{"compound": "amorphous HfO2 with 6.7 OH per nm²", "system": "reaction OH* + triazole → C2H2N3* + H2O (triazole = 1,2,4-triazole), 1.19 nm² cell", "method": "r2SCAN+rVV10", "remark": "one patch of a glass that a learned potential made", "length of the Hf-N bond created by the reaction, measured in the product [Å]": 2.24}
{"compound": "Si₃N₄ (amorphous, 4.3 F and 4.3 NH per nm² of surface)", "system": "reaction N-H* + Hf(NMe2)4 → N-Hf(NMe2)3* + HNMe2 (Hf(NMe2)4 = tetrakis(dimethylamido)hafnium), simulation cell cross-section 1.16 nm²", "method": "r2SCAN+rVV10", "remark": "its edge-sharing tetrahedra may be unusually reactive; one patch of a glass that a learned potential made; the slab has a lower form", "length of the Hf-N bond created by the reaction, measured in the product [Å]": 2.05}
{"compound": "pristine GaN(10-10) surface", "system": "reaction Hf(NMe2)4 → Hf(NMe2)3* + NMe2* (dissociative adsorption), periodic surface cell, 0.99 nm²", "method": "r2SCAN+rVV10", "remark": "other bonds change too", "Hf-N internuclear distance across the new bond in the optimized product structure [Å]": 2.14, "N-Ga internuclear distance across the new bond in the optimized product structure [Å]": 2.18}